First-principles data

r2SCAN meta-GGA predicts that a phosphorus substitutional on arsenic (PAs) in Sr$_2$Ru$_2$As$_2$N [C2/m] (on 1 of 8 sublattice sites) has a substitution energy E$_{sub}$ of -0.37 eV. r2SCAN meta-GGA gives a thallium substitutional on gallium (TlGa) in ScZn$_2$Ga$_2$ [I4/mmm] (on 1 of 10 sublattice sites) a substitution energy E$_{sub}$ of 1.33 eV. HSE06 hybrid DFT gives an iron substitutional on ruthenium (FeRu) in YRu$_4$P$_2$ [P4$_2$/mnm] (on 1 of 16 sublattice sites) (remark: doubtful) a substitution energy E$_{sub}$ of 0.04 eV. r2SCAN meta-GGA predicts that an antimony substitutional on silicon (SbSi) in silver orthosilicate (Ag$_4$SiO$_4$) [P4$_2$/n] (on 1 of 4 sublattice sites) has a substitution energy E$_{sub}$ of 5.82 eV.